DFT results

Crystal & Space group & System & Functional & Result & experiment \\
\hline
AsHfSbZr & P-6m2 & V_Hf (q = 0), 32-atom host supercell & r²SCAN+rVV10 & density of states within about 0.4 eV of the Fermi level 0.413 states/eV per atom & - \\
TiRu2Ni2Al3 & Cm & Sc substituting for Ti, 1 in 4 & r²SCAN & density of states within about 0.4 eV of the Fermi level 0.411 states/eV per atom & - \\
Br3HfK & P6_3/mmc & - & GGA-PBEsol & density of states within about 0.4 eV of the Fermi level 0.376 states/eV per atom & - \\
Cr3Hf2Ir & P6_3/mmc & V_Hf (q = 0), 36-atom host supercell & HSE & density of states within about 0.4 eV of the Fermi level 0.659 states/eV per atom & - \\
BFe & Cmcm & Sc_Fe, sublattice concentration 1/12 & HSE12 & density of states within about 0.4 eV of the Fermi level 0.211 states/eV per atom; spin polarisation near the Fermi level -8.07 %; net spin moment of the cell 28.88 μB; largest spin moment on one atom 2.971 μB & - \\
Ge3Ir4La2Ni & P-4m2 & Ag_Ir (site 2 of 3), sublattice concentration 1/12 & HSEsol & density of states within about 0.4 eV of the Fermi level 0.485 states/eV per atom & - \\
Heusler MnCo2Si & Fm-3m & - & r²SCAN & density of states within about 0.4 eV of the Fermi level 0.308 states/eV per atom; spin polarisation near the Fermi level 84.89 %; largest spin moment on one atom 3.150 μB & ordered moment = 3.6 μB (L21, for Mn) \\
CaYZn10 & Pmmm & Hg_Zn (site 2 of 5), sublattice concentration 1/20 & GGA-PBEsol & density of states within about 0.4 eV of the Fermi level 0.325 states/eV per atom & - \\
Au4Ba2MgSi3 & P-4m2 & - & optB88-vdW & density of states within about 0.4 eV of the Fermi level 0.432 states/eV per atom & - \\
Ni6Cu5Al & Immm & - & r²SCAN & density of states within about 0.4 eV of the Fermi level 1.009 states/eV per atom & - \\
CoSi2Zr6 & P31m & - & HSE & density of states within about 0.4 eV of the Fermi level 0.789 states/eV per atom & - \\
Al8CoHf2 & P4/mmm & Zr_Hf, sublattice concentration 1/8 & vdW-DF-cx & density of states within about 0.4 eV of the Fermi level 0.380 states/eV per atom & - \\